Simulation summary

formula; method; remark; equilibrium contact angle [°]
Sr(111)/LaScO3(001) stack; r2SCAN+rVV10; this method failed a lab check: a work of adhesion's change between two substrates; 0